crystal; symmetry; theory; least pitch of two waveguides at 1550 nm [nm]
rhombohedral Cd2Ge2Te3Se; R3m, No. 160; MPB, on r²SCAN+rVV10 with the gap of HSE06; 746
rhombohedral AgAsSe2; R-3, No. 148; MPB, on r²SCAN+rVV10 with the gap of HSE06; 1044
orthorhombic SnGeB6; Imma, No. 74; MPB, on r²SCAN with the gap of HSE06; 921
triclinic AgCuSb2Se4; P-1, No. 2; MPB, on r²SCAN with the gap of HSE06; 869